Computed values

According to DFT (r2SCAN), an O atom (bonded to 1 In and 3 Zn; 3.64 Å from the defect) at interstitial H (charge -1; as H on metal; nearest metals Zn at 1.6 Å, Zn at 1.9 Å, Zn at 2.8 Å, Zn at 3.0 Å and In at 3.1 Å) in In-Ga-Zn oxide (amorphous, 2:1:3 metal atomic ratio) (remark: such values missed their lab check; a learned potential made the glass; the structure isn't a minimum in HSE06; usually not the lowest form at this charge) has a ¹⁷O QCC (C_Q) of 2.33 MHz and a η (EFG) of 0.59. At the HSE06 on r2SCAN geometries level, an O atom (bonded to 1 In and 2 Ga; 3.71 Å from the defect) at interstitial H (charge -1; as a hydroxyl; nearest metals Ga at 2.4 Å, In at 2.5 Å, Zn at 2.6 Å, In at 2.6 Å and Ga at 3.5 Å) in amorphous InGaZnO₄ quenched at 3 K/ps (remark: such values missed their lab check; a learned potential made the glass; metals trap two of the electrons, and in HSE06 such forms are almost never as stable as charge +1; includes a lasting rearrangement of the glass) shows a ¹⁷O QCC (C_Q) of 6.12 MHz.